Simulation summary

Within GGA-PBEsol, the In₂Al(010) surface in Fddd (9.7 Å thick) is found to have a surface energy of 0.59 J/m².

the ordered Cd₀.₅Zn₀.₅S(110) surface in Pmc2₁ (10.2 Å thick) was studied in LDA (remark: doubtful: it includes the strain energy of another functional's geometry), where its surface energy equals 0.55 J/m².

the wurtsalt ZnZrN₂(11-20) surface (6.5 Å thick) was studied in HSE, where its surface energy equals 1.48 J/m².

the RbCdGeAs₂(010) surface in P-1 (15.6 Å thick) was studied in r2SCAN+SOC (remark: doubtful: it includes the strain energy of another functional's geometry), where its surface energy equals 0.31 J/m².

Within r²SCAN, the Au₂AgZn(110) surface in P4/mmm (4.2 Å thick) is found to have a surface energy of 0.92 J/m².

Within PET-MAD-S 1.6 (machine-learned potential), the Zr₂RuGe₂(100) surface in P4/mbm (12.9 Å thick) is found to have a surface energy of 2.09 J/m².

the WAg(100) surface in Cmme (4.7 Å thick) was studied in HSE (remark: doubtful: it includes the strain energy of another functional's geometry), where its surface energy equals 1.72 J/m².

the CaSn₂Te₃(10-10) surface in P-3m1 (3.9 Å thick) was studied in r²SCAN, where its surface energy equals 0.38 J/m².